Computed values

We ran r2SCAN on HSE06 geometries on Zn_{Al}-Zr_{Al} in 2H-aluminum nitride (charge -1, spin 1/2, about Cs symmetry, nucleus: Al with 4 N at 1.84 to 1.90 Å, 3.26 Å from the atom with the most spin, mean of 2 alike) (remark: the sign means little, as η is near 1) and found that its quadrupole coupling constant CQ(²⁷Al) is 2.80 MHz.
We ran PBEsol on HSE06 geometries on a Cr_{Al} center in α-alumina (R-3c) (charge +1, spin 1, about C1 symmetry, nucleus: Al with 6 O at 1.85 to 1.96 Å, 3.26 Å from the atom with the most spin, mean of 2 alike) and found that its quadrupole coupling constant CQ(²⁷Al) is -1.62 MHz and its local spin population from Voronoi analysis is 0.004 electrons.